1. methylated amorphous SiO2 (a model of SiOCH), with 2.8 Si-CH3 and 1.4 OH per nm², reaction O-H* + Ru(EtCp)(dmpd) → O-Ru(EtCp)* + Hdmpd (Ru(EtCp)(dmpd) = (2,4-dimethylpentadienyl)(ethylcyclopentadienyl)ruthenium), 1.45 nm² cell: r2SCAN+rVV10 (remark: this method missed its lab check on barriers; one patch of a glass that a learned potential made; the saddle may be that of another motion; the slab may have a lower form) activation barrier relative to the adsorbed state 1.40 eV, transition-state level, with the zero of energy at the separated reactants 0.43 eV
2. H-covered Si(111), reaction SiH3(g) + H* → SiH4(g) (abstraction by a radical) at a surface Si atom, 1.15 nm² cell: r2SCAN+rVV10 (remark: this method missed its lab check on barriers; no saddle was found) activation barrier (from the start of the path) 0.00 eV, maximum rise in energy from any state to a later one on the full reaction and desorption profile 0.14 eV
3. bare (001) face of TiSi2 in the C54 structure (Strukturbericht notation), reaction RuCpEt(CO)2 → Ru(C5H5)Et(CO)* + CO* (RuCpEt(CO)2 = dicarbonyl(cyclopentadienyl)(ethyl)ruthenium), 1.57 nm² periodic slab model: r2SCAN+rVV10 (remark: this method missed its lab check on barriers; a higher saddle may lie on the way; includes a rearrangement of the surface; other bonds change too; the adsorbed molecule has a nearly broken bond; the slab has a lower form) activation barrier relative to the adsorbed state 0.16 eV
4. OH-terminated α-Al2O3(0001) with a bridging-OH coverage of 15.3 per nm², reaction O-AlMe2* + H2O2 → O-AlMe(OMe)* + H2O (oxidant's insertion; following O-H* + AlMe3 → O-AlMe2* + CH4; the grafted Al is bonded to one O and one OH of the surface), 1.37 nm² simulation cell: r2SCAN+rVV10 (remark: not checked against measurements) E_a from the adsorbed state 0.35 eV, ΔE‡ measured from the infinitely separated reactants -0.50 eV, activation energy of the reverse reaction starting from the adsorbed products 4.29 eV, maximum uphill energy along the full pathway through desorption, from any state to any later one 0.76 eV